DFT (r2SCAN) predicts that Ba2SnZrO6 (space group P4/mmm) has a cell volume per atom of 14.5 Å³ per atom.
DFT-PBE gives Ti₂ZrHfBa₄O₁₂ (space group Amm2, No. 38) (under biaxial strain of +1% in the (100) plane) a cell volume per atom of 14.4 Å³ per atom.
MACE-MPA-0 (machine-learned potential) predicts that NbTa₆C₇ (space group Immm, No. 71) (under biaxial strain of -0.5% in the (001) plane) has a cell volume per atom of 11.1 Å³ per atom.
PET-OMat-S (machine-learned potential) predicts that LaMnAsO (space group P4/nmm) (at 4 GPa) (remark: doubtful: it relaxed to a cell whose proportions differ from the given one's by over 8%) has a cell volume per atom of 16.5 Å³ per atom.